[HSEsol] L12 TiPd3 (Pm-3m), -1% biaxial strain in the (111) plane: density of states within about 0.2 eV of the Fermi energy = 0.249 states/eV per atom, average vF = 3.997 10⁵ m/s